DFT results

LaAu3(CN)6·3H2O (P63/mcm)
functional: r²SCAN shifted to the HSE06 gap + spin-orbit coupling
long-wavelength index of refraction: 2.06
ε∞: 4.26
refractive index at 589 nm: 2.46
birefringence in the long-wavelength limit: 0.012
birefringence at a wavelength of 589 nm: 0.466
direct absorption edge (α = 1 μm⁻¹): 2.03 eV